Simulation summary

NbAu2 in P6/mmm, No. 191 by LDA -> DOS within ~0.4 eV of E_F 0.383 states/eV per atom
Ni2GaP, film, in (010) orientation,, film thickness ~8 Å, plane indexed on the ordered lattice by r²SCAN -> DOS within ~0.2 eV of E_F 0.535 states/eV per atom
Ca2NbN3 in C2/c, (110) surface, 10.8 Å film by HSE -> calculated minimum direct energy gap 1.756 eV
Zr2Cu2GeSiAs2 in P-4m2, No. 115, neutral v_Zr center, 32-atom simulation cell by SOGGA11 -> DOS within ~0.4 eV of E_F 0.298 states/eV per atom
HfPtGe in P31m, Co substituting for Pt, 1 in 9 by GGA-PBEsol (remark: doubtful: the cells may differ in a second way, such as a distortion that only some of them made, so their differences needn't come from the stated change) -> DOS within ~0.4 eV of E_F 0.448 states/eV per atom
BaSrCaFeO6 in F-43m, No. 216, neutral H_i center, 30-atom simulation cell by r²SCAN -> maximum host-atom displacement Δr_max 0.467 Å
(10-10)-oriented Sr5Mg surface in R32, No. 155, t_film = 6.0 Å by GGA-PBEsol -> DOS within ~0.2 eV of E_F 1.214 states/eV per atom
(010)-oriented V2Rh3 surface in Immm, No. 71, t_film = 5.4 Å by r²SCAN (remark: doubtful: the cells may differ in a second way, such as a distortion that only some of them made, so their differences needn't come from the stated change) -> largest single-site spin moment (m_max) 1.981 μB